Crystal, System, Theory, Remark, Initial-state Zn 1s binding-energy shift (relative to its element's mean in the defect-free film) [eV], Initial-state Zn 1s binding-energy shift (relative to the same atom without the defect) [eV]
a-Ga-Zn-O (cation ratio Ga:Zn = 1:1), "Zn atom (bonded to 4 O; 2.40 Å from the defect) at interstitial H (charge -1; as H on metal; nearest metals Zn at 1.6 Å, Ga at 1.8 Å, Zn at 2.4 Å, Ga at 3.0 Å and Zn at 3.1 Å)", DFT (r2SCAN), "not checked against measurements; a learned potential made the glass; usually not the lowest form at this charge; without the cell's charged background, about 0.2 eV higher per unit of positive charge; with the core hole its sign may differ", -0.29, -0.18
amorphous Ga-Zn oxide (Ga:Zn = 1:5), "Zn atom (neighbours O at 1.89, 2.00, 2.01 and 2.14 Å; nearest metal Ga at 2.97 Å; 2.6 Å from the defect) at interstitial H (charge +1; as a hydroxyl; nearest metals Zn at 2.6 Å, Zn at 2.6 Å, Zn at 2.7 Å, Zn at 3.1 Å and Ga at 3.4 Å)", DFT (r2SCAN), "not checked against measurements; a learned potential made the glass; includes a lasting rearrangement of the glass; without the cell's charged background, about 0.2 eV higher per unit of positive charge; with the core hole its sign may differ", 0.21, 0.34